Q: What does r2SCAN give for Hf$_4$Hg$_2$BiN$_3$ (P$\bar{6}$m2, No. 187)?
A: The magnetic moment is 0.00 μB/atom.

Q: What does r2SCAN+D4 give for BOF (Pmn2$_1$, No. 31)?
A: The magnetic moment is 0.00 μB/atom.

Task: estimate the r2SCAN+rVV10 result for SnCdSrS$_4$ (I$\bar{4}$, No. 82).
Answer: magnetic moment 0.00 μB/atom

Task: estimate the r2SCAN result for Li$_2$SO$_4$·H$_2$O (P2$_1$, No. 4).
Answer: magnetic moment 0.00 μB/atom